Calculated properties

At the r²SCAN on HSE06 geometries level, the Fe_Ga-F_N complex in wurtzite gallium mononitride (charge +2, spin 5/2, about Cs symmetry, nucleus: Ga with 4 N at 1.93 to 1.97 Å, 3.1 Å from the atom with the most spin, mean of 2 alike) shows a nuclear quadrupole coupling constant (NQCC) of gallium-69 of 10.7 MHz and a Voronoi spin population of the atom of 0.011 electrons. According to r²SCAN on HSE06 geometries, the S_O-C_O complex in β-gallium sesquioxide (C2/m, monoclinic) (charge +1, spin 1/2, on the O site with 3 Ga at a mean 1.91 Å and the O site with 3 Ga at a mean 1.91 Å, about C1 symmetry, nucleus: Ga with 3 O at 1.80 to 1.82 Å and 1 S at 2.23 Å, 3.14 Å from the atom with the most spin) (remark: this charge is never the stable one) has a nuclear quadrupole coupling constant (NQCC) of gallium-69 of 27.9 MHz and a Voronoi spin population of the atom of 0.009 electrons.